First-principles data

[transition-state theory on rev-vdW-DF2//r²SCAN+rVV10] amorphous SiO2 surface with an OH density of 4.1 nm⁻², reaction [C4H9O3P]H* + Hf(NMe2)4 → [C4H9O3P]Hf(NMe2)3* + HNMe2 (Hf(NMe2)4 = tetrakis(dimethylamido)hafnium) at a full inhibitor layer of butylphosphonic acid (bound by BuPO3H2 + OH* → PC4H10O3* + H2O; 3.4 per nm²), 10 Pa gas pressure, 1.45 nm² cell (remark: not checked against measurements; a chelated product may be lower; from a constrained structure, not a true saddle; one patch of a glass that a learned potential made; the slab has a lower form; the top may be a constrained point on the way into the layer; with estimated vibrations): log10 of the net rate per site in s⁻¹ at 150 °C, for this reaction in the absence of competing ones = -3.6, log10 of the net rate per site in s⁻¹ at 250 °C, for this reaction in the absence of competing ones = -3.9, log10 of the net rate per site in s⁻¹ at 350 °C, for this reaction in the absence of competing ones = -4.0
[transition-state theory on optB88-vdW//r²SCAN+rVV10] clean (0001) surface of ruthenium, reaction APTES → Si(OEt)2(C3H8N)* + OEt* (APTES = (3-aminopropyl)triethoxysilane), 10 Pa gas pressure, 1.01 nm² cell (remark: r2SCAN+rVV10 missed its lab check on sticking probabilities; crowded by its periodic images; the product can fall back, so it assumes a further step that takes 1 s): log10 of the net rate per site in s⁻¹ at 150 °C, for this reaction in the absence of competing ones = 4.2, log10 of the net rate per site in s⁻¹ at 250 °C, for this reaction in the absence of competing ones = 3.8, log10 of the net rate per site in s⁻¹ at 350 °C, for this reaction in the absence of competing ones = 3.3, log10 of the net rate per site in s⁻¹ at 450 °C, for this reaction in the absence of competing ones = 2.0
[transition-state theory on rev-vdW-DF2//r²SCAN+rVV10] clean (110) surface of molybdenum, reaction Mo(NtBu)2(NMe2)2 → Mo(NtBu)2(NMe2)* + NMe2* (Mo(NtBu)2(NMe2)2 = bis(tert-butylimido)bis(dimethylamido)molybdenum) at a full inhibitor layer of ethanol (bound by EtOH → C2H5O* + ½ H2; 5.9 per nm²), 10 Pa gas pressure, 1.54 nm² cell (remark: not checked against measurements; a product has no bond to the surface, and might desorb; an unconfirmed saddle; its electronic state is in doubt; the inhibitors move aside, over an unknown barrier; with estimated vibrations): log10 of the net rate per site in s⁻¹ at 150 °C, for this reaction in the absence of competing ones = -38.0, log10 of the net rate per site in s⁻¹ at 250 °C, for this reaction in the absence of competing ones = -32.2, log10 of the net rate per site in s⁻¹ at 350 °C, for this reaction in the absence of competing ones = -28.3
[transition-state theory on ωB97M-V//r²SCAN+rVV10] amorphous Al2O3 surface with an OH density of 7.2 nm⁻², reaction O-H* + Mo(NtBu)2(NMe2)2 → O-Mo(NtBu)2(NMe2)* + HNMe2 (Mo(NtBu)2(NMe2)2 = bis(tert-butylimido)bis(dimethylamido)molybdenum) at a full inhibitor layer of (dimethylamino)trimethylsilane (bound by SiMe3(NMe2) + H* → SiC3H9* + C2H7N; 2.7 per nm²), less one molecule per cell,, 10 Pa gas pressure, 1.11 nm² cell (remark: not checked against measurements; a surface atom is drawn up, over an unknown barrier; crowded by its periodic images; from a constrained structure, not a true saddle; one patch of a glass that a learned potential made; the slab has a lower form; the true top may be higher; with estimated vibrations): log10 of the net rate per site in s⁻¹ at 150 °C, for this reaction in the absence of competing ones = 0.0, log10 of the net rate per site in s⁻¹ at 250 °C, for this reaction in the absence of competing ones = -1.1, log10 of the net rate per site in s⁻¹ at 350 °C, for this reaction in the absence of competing ones = -1.8
[transition-state theory on ωB97M-V//r²SCAN+rVV10] amorphous Si3N4 with 4.3 NH2 and 4.3 NH per nm², reaction N-H* + Ru(C6H6)(chd) → N-Ru(C6H6)(chd·H)* (Ru(C6H6)(chd) = (benzene)(1,3-cyclohexadiene)ruthenium), 1.16 nm² cell, gas at 10 Pa (remark: r2SCAN+rVV10 missed its lab check on sticking probabilities; a lower path may exist; its edge-sharing tetrahedra may be unusually reactive; one patch of a glass that a learned potential made; other bonds change too; the product can fall back, so it assumes a further step that takes 1 s; the slab has a lower form): log10 of the net rate per site in s⁻¹ at 150 °C, for this reaction in the absence of competing ones = -16.9, log10 of the net rate per site in s⁻¹ at 250 °C, for this reaction in the absence of competing ones = -16.6, log10 of the net rate per site in s⁻¹ at 350 °C, for this reaction in the absence of competing ones = -16.4, log10 of the net rate per site in s⁻¹ at 450 °C, for this reaction in the absence of competing ones = -16.2
[transition-state theory on r²SCAN+rVV10] clean (111) surface of copper, reaction Hf(NEtMe)4 → Hf(NEtMe)3* + NEtMe* (Hf(NEtMe)4 = tetrakis(ethylmethylamido)hafnium) at a full inhibitor layer of pyridine (bound by pyridine → C5H4N* + ½ H2; 4.7 per nm²), less one molecule per cell,, 10 Pa gas pressure, 1.48 nm² cell (remark: not checked against measurements; from a constrained structure, not a true saddle; the final products' energy is unknown; with estimated vibrations): log10 of the net rate per site in s⁻¹ at 150 °C, for this reaction in the absence of competing ones = -34.4, log10 of the net rate per site in s⁻¹ at 250 °C, for this reaction in the absence of competing ones = -29.0, log10 of the net rate per site in s⁻¹ at 350 °C, for this reaction in the absence of competing ones = -25.2
[transition-state theory on optB88-vdW//r²SCAN+rVV10] clean (110) surface of tungsten, reaction Mo(NMe2)4 → Mo(NMe2)3* + NMe2* (Mo(NMe2)4 = tetrakis(dimethylamido)molybdenum) at a full inhibitor layer of butanethiol (bound by BuSH → C4H9* + S* + ½ H2; 2.7 per nm²), 10 Pa gas pressure, 1.48 nm² cell (remark: not checked against measurements; an unconfirmed saddle; the inhibitors move aside, over an unknown barrier; the product can fall back, so it assumes a further step that takes 1 s; with estimated vibrations): log10 of the net rate per site in s⁻¹ at 150 °C, for this reaction in the absence of competing ones = -9.4, log10 of the net rate per site in s⁻¹ at 250 °C, for this reaction in the absence of competing ones = -9.4, log10 of the net rate per site in s⁻¹ at 350 °C, for this reaction in the absence of competing ones = -10.7
[transition-state theory on HSE06-D3(BJ)//r²SCAN+rVV10] amorphous HfO2 surface with an OH density of 6.7 nm⁻², reaction [C11H19O2]* + HfCp(NMe2)3 → NMe2* + [C11H19O2]Hf(C5H5)(NMe2)2* (HfCp(NMe2)3 = (cyclopentadienyl)tris(dimethylamido)hafnium) at a full inhibitor layer of 2,2,6,6-tetramethyl-3,5-heptanedione (enol) (bound by Hthd + OH* → C11H19O2* + H2O; 1.7 per nm²), less one molecule per cell,, 10 Pa gas pressure, 1.19 nm² cell (remark: not checked against measurements; a product has no bond to the surface, and might desorb; from a constrained structure, not a true saddle; one patch of a glass that a learned potential made; with estimated vibrations): log10 of the net rate per site in s⁻¹ at 150 °C, for this reaction in the absence of competing ones = -22.6, log10 of the net rate per site in s⁻¹ at 250 °C, for this reaction in the absence of competing ones = -19.0, log10 of the net rate per site in s⁻¹ at 350 °C, for this reaction in the absence of competing ones = -16.6
[transition-state theory on r²SCAN+rVV10] amorphous Ta2O5 surface with an OH density of 4.7 nm⁻², reaction Hf(NMe2)4 → HfC8H24N4(H2)* (in which the surface's O-H bond parts, with what it took from the surface in brackets; Hf(NMe2)4 = tetrakis(dimethylamido)hafnium) at a full inhibitor layer of trimethoxy(propyl)silane (bound by Si(nPr)(OMe)3 + H* → SiC5H13O2* + CH4O; 1.6 per nm²), less one molecule per cell,, 10 Pa gas pressure, 1.27 nm² cell (remark: not checked against measurements; one patch of a glass that a learned potential made; the product can fall back, so it assumes a further step that takes 1 s; the slab has a lower form; with estimated vibrations): log10 of the net rate per site in s⁻¹ at 150 °C, for this reaction in the absence of competing ones = 0.2, log10 of the net rate per site in s⁻¹ at 250 °C, for this reaction in the absence of competing ones = -3.6, log10 of the net rate per site in s⁻¹ at 350 °C, for this reaction in the absence of competing ones = -6.2
[transition-state theory on rev-vdW-DF2//r²SCAN+rVV10] bare TiN(100) slab, reaction [C2H6N]* + Mo(PhEt)2 → [C2H6N]Mo(PhEt)* + PhEt (Mo(PhEt)2 = bis(ethylbenzene)molybdenum) at a full inhibitor layer of bis(dimethylamino)dimethylsilane (bound by SiMe2(NMe2)2 → SiC4H12N* + C2H6N*; 1.1 per nm²), 10 Pa gas pressure, 1.78 nm² cell (remark: not checked against measurements; a structure isn't fully relaxed; from a constrained structure, not a true saddle; the true top may be higher; with estimated vibrations): log10 of the net rate per site in s⁻¹ at 150 °C, for this reaction in the absence of competing ones = -19.1, log10 of the net rate per site in s⁻¹ at 250 °C, for this reaction in the absence of competing ones = -15.8, log10 of the net rate per site in s⁻¹ at 350 °C, for this reaction in the absence of competing ones = -13.5